Simulation summary

| Compound | Symmetry | System | Functional | Remark | Result | measured |
|---|---|---|---|---|---|---|
| RhNi4Al5(110) | P4/mmm | 6.1 Å film | r2SCAN | - | density of states within about 0.2 eV of the Fermi energy 0.485 states/eV per atom | - |
| SrGa4O7 | Pmn21 | neutral V_O defect (site 4 of 4), 48-atom cell | r2SCAN | - | average nearest-neighbor outward relaxation at the defect site -0.234 Å; greatest distance moved by any host atom 0.270 Å | - |
| Ti3VCN3 | R3m | P_N defect (site 2 of 3), 1 in 12 | PBEsol | - | substitutional energy 3.15 eV | - |
| CsKCd2P2(11-20) | P-3m1 | 8.8 Å film | r2SCAN | - | surface energy γ 0.46 J m-2 | - |
| PtPd6Ag2(100) | C2/m | 12.4 Å film | PBEsol | - | density of states within about 0.2 eV of the Fermi energy 1.497 states/eV per atom | - |
| Mg2Ag4Ga2OF13 | P1 | close pair | r²SCAN+rVV10 | - | computed largest energy gap near the Fermi level 1.348 eV; computed energy separation between the highest filled and lowest empty states 0.232 eV | - |
| Ti3Fe2Al | P4/mmm | (101) surface, 8.3 Å film | PBEsol | - | computed bandgap energy 0.00 eV | - |
| CuRe2Co3Si3 | Amm2 | - | r2SCAN | doubtful: the cell and its end members may not have kept one structure | formation energy referenced to the P-62m phases of ReCoSi and CuCoSi 86.11 meV atom⁻¹ | - |
| NaZn2InS4 | Cm | - | PBEsol | - | B_0 46 GPa | - |
| scandium disilicate | P21/c | - | HSE06+BSE | - | binding energy of the lowest zero-momentum exciton 1.224 eV; spectral position of the lowest-energy bright exciton 5.616 eV; real part of the complex refractive index at 589 nm with excitonic effects 1.879 | Sc2Si2O7 (thortveitite, C2/m): refractive index = 1.809 (single crystal, at 589 nm, greatest principal value) |
| Rb2PdN2O4Cl2 | Cmce | - | HSE06 | - | computed smallest direct gap 3.639 eV | - |
| scandium(III) selenide(001) | Fddd | 5.7 Å film | HSE06 | - | nearest-neighbor distance averaged over all atoms 2.601 Å; slab thickness between the outermost nuclei 3.839 Å; shortest interatomic distance d_min 2.559 Å | - |
| LaPtSbO6 | P312 | - | PBEsol | - | V/N 13.8 Å³ per atom | - |
| ZrTaSi | P4/nmm | (100) surface, 9.5 Å film | vdW-DF3-opt2 | - | density of states within about 0.2 eV of the Fermi energy 0.874 states/eV per atom | - |
| Co2AlSi2 | P-3m1 | Sn substituting for Co, 1 in 12 | PBEsol | - | substitutional energy 4.46 eV | - |
| wolframite-type indium niobate | - | - | HSE06@PBE | - | computed bandgap energy 5.13 eV | - |